DFT results

r2SCAN+rVV10 gives Ge2 La1 Ti2 in I4/mmm a ΔH$_f$ of -0.8 eV per atom.

r²SCAN gives MnCo4Al8 in I4/mmm a ΔH$_f$ of -0.3 eV per atom.

r2SCAN+U gives Ac2FeAlO6 in P4/mmm a ΔH$_f$ of -3.3 eV per atom.

r²SCAN gives Be5 Zn1 Zr3 in P$\bar{6}$m2 a ΔH$_f$ of -0.2 eV per atom.

r2SCAN+rVV10 predicts that Ba3Sn2O4Te3 in R3m has a ΔH$_f$ of -1.9 eV per atom.

r²SCAN gives N1 Ta1 in I4$_1$md (without spin polarization) a ΔH$_f$ of -1.3 eV per atom. In experiments on N1 Ta1 (phase not stated), the formation enthalpy is -252.3 kJ/mol (298 K).

r2SCAN+rVV10 gives F1 La1 Sb1 Sc1 in I4/mmm a ΔH$_f$ of -2.2 eV per atom.

r²SCAN predicts that La1 N1 Nb8 in P4/nmm has a ΔH$_f$ of -0.3 eV per atom.

r2SCAN+U predicts that Na2OsVO6 in R3 has a ΔH$_f$ of -1.9 eV per atom.

r2SCAN+rVV10 gives Cl5 N1 Rb2 Tc1 in I4/mmm a ΔH$_f$ of -1.6 eV per atom.

r²SCAN gives MgOsSi2 in Cmcm a ΔH$_f$ of -0.3 eV per atom.

r²SCAN gives α-GaPO4 in P3121 a ΔH$_f$ of -2.3 eV per atom. In experiments on it, the formation enthalpy is -1413 kJ/mol (trigonal).